{"compound": "GaN", "system": "substitutional Si on the N site, net spin 0 μB at charge +5 and 1 μB at charge +4", "method": "HSE06", "remark": "it has rearranged away from the named sites; one charge is never the lowest (negative U); the same atoms are lower as another defect; an unsure charge correction; such energies were too low in their lab check", "vertical photoluminescence energy for electron capture at charge +5 [eV]": 1.39, "vertical optical transition energy for electron ionization at q = +4 [eV]": 3.18, "vertical excitation energy from the VBM to the defect level, initial charge state +5 [eV]": 1.82}
{"compound": "hydroxylated m-ZrO2(-111) with 4.5 × 10¹⁴ bridging OH/cm²", "system": "reaction O-H* + HfCl4 → O-HfCl3* + HCl at a full inhibitor layer of ethanol (bound by EtOH + OH* → C2H5O* + H2O; 4.5 per nm²), less one molecule per cell,, 1.33 nm² cell, gas at 10 Pa", "method": "transition-state theory on r2SCAN+rVV10", "remark": "not checked against measurements; from a constrained structure, not a true saddle; the true top may be higher; with estimated vibrations", "Arrhenius parameter Ea for the rate constant from the adsorbed state at 250 °C [eV]": 0.82, "log10 of the pre-exponential factor for the reaction from the adsorbed state in s⁻¹ at 250 °C": 13.1, "log10(k/s⁻¹) from the adsorbed state at 250 °C": 5.2, "log10 of the reaction probability at 250 °C": 0.0}
{"compound": "slab model of the tetragonal HfO2 (110) surface (P42/nmc, free-standing, 6 cation layers)", "system": "indexed on a 3.6 × 3.6 × 5.2 Å cell, with 2 H2O taken up on each face per 26 Å² cell", "method": "HSE06 on r2SCAN+rVV10 geometries", "remark": "this method missed its lab check; it may have no barrier to the lower form; sensitive to the arrangement of H; only metastable; the k-mesh can miss a band edge", "ionisation potential from the bulk valence band maximum averaged over the two faces [eV]": 6.65}
{"compound": "single Cd atom on free-standing pristine h-BN monolayer", "method": "RPBE on r2SCAN+rVV10 geometries", "remark": "not checked against measurements", "through-plane migration barrier across the sheet from the landing site [eV]": 10.36}
{"compound": "α-quartz SiO2", "system": "native Si interstitial, charge +3, spin 1/2, about C1 symmetry, nucleus: O with 2 Si at 1.58 to 1.67 Å, 1.58 Å from the atom with the most spin", "method": "HSE06", "remark": "this charge is never the stable one", "PAW-sphere p spin population of the atom [electrons]": 0.034}
{"compound": "uncovered (0001) face of ruthenium", "system": "Cl atom (bonded to Si) of intact adsorbed SiCl4, coverage 0.99 per nm²", "method": "r2SCAN on r2SCAN+rVV10 geometries", "remark": "at best metastable, as a reacted form is lower", "net Bader charge of the chlorine atom in the ground state [e]": -0.72}
{"compound": "InGaZnO4 (R3m) with Sb on 25% of the Zn sites (3.1×10²¹ cm⁻³)", "system": "crystal with Ga and Zn in separate layers, periodic array of neutral dopants, at the undoped r2SCAN lattice, site symmetry m, no spin-orbit coupling", "method": "r2SCAN", "remark": "not checked against measurements; its carriers are neither clearly free nor bound; the valence band edge is ill-defined", "calculated centre of gravity of the impurity band in the band gap above the top of the valence band [eV]": 1.22, "calculated energy of the in-gap impurity band bottom with respect to the valence band edge [eV]": 0.37, "calculated upper edge of the in-gap impurity band relative to the VBM [eV]": 1.51, "fractional occupancy f of the in-gap impurity band [%]": 100, "degree of localisation on Sb of the impurity band in the gap [%]": 29, "projection of the in-gap impurity band onto the atoms adjacent to Sb [%]": 51}
{"compound": "beta-Si3N4", "space_group": "P63/m", "system": "Sb on N's site, on the N site with 3 Si neighbours at a mean 1.74 Å, net spin 1 μB at charge -1 and 0 μB at charge -2, in a metastable form at charge -2", "method": "DD-r2SCAN", "remark": "it has rearranged away from the named sites; one charge is never the lowest (negative U); such values missed their lab check", "emission FWHM at 0 K for hole capture in charge state -2 [eV]": 0.80}
{"compound": "amorphous In-Zn-O with In:Zn = 5:1", "system": "O atom (bonded to 2 In and 1 Zn; 2.61 Å from the defect) at interstitial H (charge -1; as H on metal; nearest metals In at 1.9 Å, In at 1.9 Å, Zn at 2.8 Å, Zn at 2.9 Å and In at 3.1 Å)", "method": "HSE06 on r2SCAN geometries", "remark": "such values missed their lab check; a learned potential made the glass; usually not the lowest form at this charge; includes a lasting rearrangement of the glass", "¹⁷O quadrupole coupling constant (C_Q) [MHz]": 5.67}
{"compound": "B-substituted wurtzite AlN (4.17% cation-site substitution)", "system": "(0001) film at 0% biaxial strain, one quasi-random Al46B2N48 cell", "method": "r2SCAN+rVV10", "cell volume divided by the number of cation sites [Å³]": 20.32, "c/a axial ratio": 1.603, "average internal cell parameter u, in units of c": 0.3814, "average biaxial film stress σf (compressive negative) [GPa]": -0.1}
{"compound": "amorphous InGaZnO4", "system": "O atom (bonded to 2 Ga and 2 Zn; 2.86 Å from the defect) at interstitial H (charge -1; as H on metal; nearest metals Ga at 1.6 Å, Ga at 2.6 Å, In at 2.7 Å, Zn at 2.9 Å and Ga at 3.0 Å)", "method": "r2SCAN", "remark": "such values missed their lab check; a learned potential made the glass; usually not the lowest form at this charge", "¹⁷O quadrupole coupling constant (C_Q) [MHz]": -3.91, "ηQ": 0.59}
{"compound": "wurtzite GaN with Y on 8.33% of the cation sites", "system": "(0001) film at 0% biaxial strain, one quasi-random Ga44Y4N48 cell", "method": "r2SCAN+rVV10", "remark": "not checked against measurements", "√(C33^D/ρ) [km/s]": 7.57}
{"compound": "grain-boundary F in bcc W, S3 (112)[1-10] symmetric tilt boundary", "system": "one solute atom per 0.74 nm²", "method": "PBEsol", "remark": "the same calculation in r2SCAN missed its lab check", "segregation energy at the most stable site, relative to a substitutional site in bulk W (negative = favorable segregation) [eV]": -1.02}
{"compound": "one N atom on free-standing pristine hexagonal bilayer SiO2", "system": "where it lands", "method": "r2SCAN+rVV10", "calculated band gap at Γ for a periodic sheet of 84 atoms [eV]": 5.16}
{"compound": "4H-SiC", "space_group": "P63mc", "system": "substitutional Ca on the Si site, on the quasi-cubic site of Si, net spin 2 μB at charge 0 and 1 μB at charge -1", "method": "HSE06", "remark": "the spin is unsure", "mass-weighted structural difference ΔQ = (Σ mi ΔR_i²)^½ between charge states 0 and -1 [amu^½ Å]": 1.09, "largest atom displacement on changing charge state, 0/-1 [angstrom]": 0.11}
{"compound": "interstitial H in amorphous Ga-Zn oxide (Ga:Zn = 1:5)", "system": "mean over 3 sites with 1 Zn around the site, Fermi level at the conduction band minimum, against ½H2", "method": "HSE06", "remark": "a learned potential made the glass; not checked against measurements", "defect formation energy for q = -1, with only the hydride counted at q = -1 [eV]": 0.58}
{"compound": "CH3Cl_ad on N-term. ε-TaN(10-11)", "method": "optB88-vdW//rev-vdW-DF2", "remark": "the same calculation in rev-vdW-DF2 missed its lab check", "chemisorption or physisorption energy (negative if bound) [eV]": -1.18, "formation energy taking CH4(g), HCl(g) and H2(g) as reference states [eV]": -0.36}
{"compound": "complex formed between MoOCl4 and SiF(OSiH3)3 in the gas phase before they react to yield MoOCl3F and SiCl(OSiH3)3", "system": "singlet; second reactant: a molecular model of a fluoride; surface modeled: silica", "method": "ωB97X-D3(BJ)", "S − ΣS(free reactants) at 298 K, 1 bar [J/(mol K)]": -174.8, "Hirshfeld charge of the first reactant fragment [e]": 0.03}
{"compound": "bare ruthenium(0001) versus amorphous HfO2, OH coverage 6.7 nm⁻²", "system": "initial uptake of HfCl4 after the inhibitor 2,2,6,6-tetramethyl-3,5-heptanedione (enol) (100 Pa; a layer with a one-molecule gap in each cell wherever it stays), precursor at 10 Pa", "method": "transition-state theory on r2SCAN+rVV10 (no better than guessing on published processes)", "remark": "this method missed its lab check on sticking probabilities; first steps on ideal surfaces, not a film's selectivity; one patch of a glass that a learned potential made; this approach missed its lab check on selectivity; uptake on Ru(0001) is rough", "log10 of the ratio of the uptake rate on Ru(0001) to that on HfO2 at 150 °C": 0.0}
{"compound": "reaction Nb(N(CH3)2)5(g) + 2 SiHCl3(g) → NbSi2(s) + 5 CH3NCH2(g) + 1/2 H2(g) + 6 HCl(g)", "method": "rev-vdW-DF2", "remark": "this method missed its lab check, putting depositions too far uphill", "ZPE-uncorrected reaction energy (electronic energies only) [eV]": 9.37, "reaction free energy ΔG(T = 200 °C, pi = 1 bar for each gas) [eV]": 2.45, "reaction free energy ΔG(T = 300 °C, pi = 1 bar for each gas) [eV]": 1.19, "reaction free energy ΔG(T = 400 °C, pi = 1 bar for each gas) [eV]": -0.06}
{"compound": "Si(001)-2×1 with all other surface sites capped by H", "system": "band of the Si-H stretch of SiH2 bonded to two Si (the higher in wavenumber of 2 such; one mode per cell) at the reacting site before the step Cl* + H* → HCl(g) (with both atoms from the first of two neighbouring top atoms that aren't dimerised (SiH-Cl and SiH-H); each site atom also has an outer H), 2.4 nm² cell", "method": "rev-vdW-DF2", "harmonic frequency ω [cm^-1]": 2161}
{"compound": "In3AlAs4", "space_group": "P-43m", "system": "substitutional Mo on the In site, an ordered alloy, in the growth that favours it most, with chemical potentials relative to the elements of -0.35 eV for Mo and -0.42 eV for In", "method": "r2SCAN+rVV10 with HSE06 band edges", "remark": "not converged with the cell's size; not checked against measurements", "formation energy (charge +2, Fermi level at VBM) [eV]": 1.74}
{"compound": "gas-phase reaction MoO2Br2 + SiCl(OSiH3)3 → MoO(OSi(OSiH3)3)Br2Cl", "system": "second reactant: a molecular model of a chloride; surface modeled: silica", "method": "ωB97M-V//ωB97X-D3(BJ)", "remark": "not checked against measurements; another of the model's groups binds in the highest saddle, which may lie too low", "singlet TS enthalpy relative to isolated reactants (T = 298 K) [kJ/mol]": 74.3}
{"compound": "PtAl", "space_group": "P213", "system": "isolated 0.56 nm thick (111) slab, 8 atomic layers, unlike faces with the top one Pt-terminated and cut 0.87 Å above the next Al layer, 300 K, current along [1-21]", "method": "RPBE on rescaled r2SCAN geometries", "remark": "not checked against measurements", "ballistic conductance per unit width [G₀/nm]": 3.33, "ballistic conductance per unit cross-sectional area [×10¹⁵ S/m²]": 0.453, "ballistic conductance per unit area normalised by its bulk value": 1.96, "electrical conductivity normalized to the bulk value for the same constant relaxation time": 1.56}
{"compound": "Mn substituting for Cu at the (211) twin boundary in θ-CuAl2", "system": "one solute atom per 0.74 nm²", "method": "RPBE", "remark": "not checked against measurements", "change in ideal work of separation per segregant atom, Rice-Wang thermodynamic model, segregant remaining at its as-fractured site (negative if embrittling) [eV]": 0.18}
{"compound": "W-site Mo in free-standing 2H-WS2 single layer", "method": "rev-vdW-DF2", "stable charge state at midgap Fermi level [e]": 0.00}
{"compound": "the Σ5 (310)[001] symmetric tilt grain boundary in rock-salt ZrN", "method": "r2SCAN", "remark": "not checked against measurements", "GB energy [J m-2]": 1.948, "excess volume per area, ΔV/A [angstrom]": 0.68}
{"compound": "amorphous In-Ga-O with In:Ga = 1:5", "system": "Ga atom (bonded to 4 O; 3.18 Å from the defect) at an O vacancy (charge 0; the missing O was bonded to 3 Ga; nearest metals Ga at 1.5 Å, Ga at 1.8 Å, Ga at 2.1 Å, Ga at 3.2 Å and Ga at 3.5 Å)", "method": "LAK on r2SCAN geometries", "remark": "such values missed their lab check; a learned potential made the glass", "⁷¹Ga C_Q [MHz]": -20.4}
{"compound": "bixbyite In2O3", "system": "substitutional Ga on the In site, charge 0, on the In site with 6 O at 2.18 Å, atom: O with 1 Ga at 2.05 Å and 3 In at 2.15 to 2.23 Å, 2.0 Å from the defect", "method": "r2SCAN", "net Bader charge on O in the ground state [e]": -1.29, "O Bader charge variation ΔQ with respect to the perfect lattice [e]": 0.00}
{"compound": "an extra Sb atom in amorphous Si2N2O", "system": "charge +2, Fermi level at mid-gap, mean over cells' lowest sites", "method": "HSE06 on r2SCAN geometries", "remark": "not checked against measurements; a learned potential made the glass; the guest binds to a flaw of the glass in some cells", "insertion energy relative to an isolated Sb atom [eV]": 1.48}
{"compound": "amorphous phase of In-Ga-Zn-O with 3:2:1 cation stoichiometry", "system": "Ga atom (neighbours O at 1.83, 1.83 and 1.83 Å; nearest metal In at 3.06 Å; 2.01 Å from the defect) at an O vacancy (charge +1; the missing O was bonded to 1 In, 2 Ga and 1 Zn; nearest metals In at 2.0 Å, Ga at 2.0 Å, Zn at 2.5 Å, Ga at 2.5 Å and Ga at 3.5 Å)", "method": "r2SCAN", "remark": "a learned potential made the glass; this form is never the stable one in HSE06", "local s spin magnetization inside the PAW sphere [electrons]": 0.035, "atomic p spin population (PAW sphere) [electrons]": 0.068, "d-orbital spin population in the atom's PAW sphere [electrons]": 0.014}
{"compound": "the aqueous cleavage of the Ga-O bond of Ga(OH)2(H2O)-OIn(OH)2(H2O) (a cluster model of an oxide of In, Ga, Zn or Sn, such as IGZO or ITO) by H3PO4", "system": "3 further explicit waters, etchant at 1 mol/L, a path on which the metal first binds the new group", "method": "ωB97M-V/SMD//B3LYP-D4", "remark": "this method missed its lab check; includes the metal's uptake of water; the metal may hold too few waters; forms with a further bridge, which can be much lower, were left out", "electronic energy of the pre-reaction complex with respect to the separated reactants [kJ/mol]": -141.7, "relative electronic energy of TS1 (Ga–O formation and H transfer, separated reactants set to zero) [kJ/mol]": -119.9, "ΔE_elec (separated reactants → INT, bond intact, new metal-bound group other than H2O) [kJ/mol]": -171.1, "second-step (Ga–O bond scission) transition-state electronic energy relative to the reactants at infinite separation [kJ/mol]": -116.4, "electronic energy of the exit-channel complex relative to the separated-reactant asymptote [kJ/mol]": -145.5}